According to r2SCAN on HSE06 geometries, the Cu_Si defect in quartz (SiO2) (#154) (charge -2, spin 1/2, about C2 symmetry, nucleus: O with 1 Si at 1.56 Å and 1 Cu at 1.92 Å, 1.92 Å from the atom with the most spin, mean of 2 alike) has an electric quadrupole interaction constant eQV_zz/h of O-17 of -3.08 MHz and a site spin magnetisation (Voronoi-cell integration) of 0.049 electrons.

According to r2SCAN on HSE06 geometries, the V_Hf defect in monoclinic HfO2 (#14) (charge +1, spin 1/2, about C1 symmetry, nucleus: O with 3 Hf at 2.04 to 2.10 Å, 2.82 Å from the atom with the most spin) (remark: a lower, rearranged state exists; the state is in doubt; the sign means little, as η is near 1) has an electric quadrupole interaction constant eQV_zz/h of O-17 of 0.96 MHz.